Computed values

ωB97M-V//ωB97X-D3(BJ) gives gaseous Ni(NMe2) (name: (dimethylamido)nickel) a positive-ion energy change on relaxing from the neutral's geometry of -0.04 eV.
DFT (r2SCAN) predicts that an H atom (neighbours Zn at 1.82 Å (which has 4 O), In at 1.90 Å (5 O); nearest O at 2.40 and 2.43 Å) at interstitial H (charge -1; as H on metal; nearest metals Zn at 1.8 Å, In at 1.9 Å, In at 2.8 Å, Zn at 3.1 Å and Ga at 3.3 Å) in amorphous 3:1:2 indium-gallium-zinc oxide (remark: such values missed their lab check, which had only other elements; a learned potential made the glass; usually not the lowest form at this charge) has a ²H QCC (C_Q) of -0.026 MHz and an asymmetry η$_Q$ of the quadrupole coupling tensor of 0.81.
r2SCAN+rVV10 gives the reaction Cl* + H* → HCl(g) (recombinative desorption) at an atom of a step's edge and the lower terrace's nearest (Si-Cl and C-H) on otherwise H-terminated 4H-SiC(000-1) with bilayer steps (2.62 nm² supercell) (remark: this method missed its lab check on barriers; the saddle may be that of another motion) an activation barrier of 4.18 eV, an energy barrier of the reverse surface reaction, from adsorbed products of 0.06 eV and a ΔE‡_overall, largest rise from any state to a subsequent one, desorption step included of 4.59 eV.
HISS gives Al at the La position in A-lanthanum oxide (μ$_{tot}$(q = 0) = 0 μB, μ$_{tot}$(q = -1) = 1 μB) (remark: depends on the cell's size; from an extrapolated curve; such barriers missed their lab check, and real ones can be far lower) an electron capture barrier from Marcus theory (initial charge state 0) of 0.09 eV.
DFT (r2SCAN) gives an O atom (bonded to 4 In; 3.48 Å from the defect) at an O vacancy (charge 0; the missing O was bonded to 3 In; nearest metals In at 1.8 Å, In at 2.3 Å, In at 2.3 Å, In at 3.1 Å and In at 3.6 Å) in amorphous 10:1:1 indium-gallium-zinc oxide (remark: such values missed their lab check; a learned potential made the glass; it may ionize in a larger cell) a ¹⁷O quadrupole coupling constant (C_Q) of 1.90 MHz and an asymmetry η$_Q$ of the quadrupole coupling tensor of 0.64.
r2SCAN+rVV10//rev-vdW-DF2 predicts that the reaction Al(CH3CH(CH2)CH3)3* → Al(CH3CH(CH2)CH3)2* + CH3CH(CH2)CH3* on Al-terminated θ-CuAl2(001) precovered with 1.1 acac per nm² (1.83 nm² cell, acac: acetylacetonate) (remark: the same calculation in rev-vdW-DF2 missed its lab check on clean surfaces' barriers; the barrier may be too high, as the path starts above the reactants' lowest state; the layer rearranges into a higher form than its reference, and a lower one may exist) has an apparent activation barrier, referenced to the gas-phase reactant of -1.05 eV.
PBE0-D3(BJ)//ωB97X-D3(BJ) predicts that the gas-phase dissociative electron attachment e⁻ + SiCl(NH2) → SiCl⁻ + NH2 (remark: not checked against measurements) has a thermochemical threshold at 0 K of 3.07 eV.
DFT (r2SCAN) predicts that the I2 stacking fault on (0 0 0 1) with displacement vector 1/3[1 0 -1 0] in hcp Ru has a ΔV/A of 0.08 angstrom and a shortest Ru–Ru interatomic distance of 2.63 angstrom.
rev-vdW-DF2 gives SiBr(CH$_3$)$_3$* dissociation to Si(CH$_3$)$_3$* + Br* at the (110) surface of tungsten (remark: not checked against measurements) a ΔE of reaction with adsorbates at infinite separation of -1.67 eV.
r2SCAN on HSE06 geometries predicts that B at the Si position in zircon-type hafnium silicate (charge +1, spin 1, about C2v symmetry, nucleus: O with 1 Si at 1.63 Å and 2 Hf at 2.07 to 2.39 Å, 2.82 Å from the atom with the most spin, mean of 2 alike) (remark: a lower, rearranged state exists; in a test radical the isotropic part was over 25% off the all-electron value) has a ¹⁷O isotropic hyperfine coupling constant of -5.04 MHz and an anisotropic ¹⁷O hyperfine coupling constant b (A∥ = a + 2b) of -2.97 MHz.
hybrid DFT (HSE06) gives Ti$_2$PbC MAX phase (after r2SCAN structural relaxation) a resistivity–mean free path product for transport along a, constant-λ approximation of 9.52 ×10⁻¹⁶ Ω m², a (ρ₀λ)_c, constant mean free path of 36.2 ×10⁻¹⁶ Ω m² and a resistivity × mean free path (constant MFP, based on direction-averaged conductivity) of 12.6 ×10⁻¹⁶ Ω m².
r2SCAN+rVV10//rev-vdW-DF2 gives Si-terminated hexagonal MoSi$_2$(10-11) with adsorbed N(CH$_3$)$_2$ (remark: the same calculation in rev-vdW-DF2 missed its lab check) a formation energy (gas-phase references: CH$_4$, NH$_3$, H$_2$) of 0.92 eV.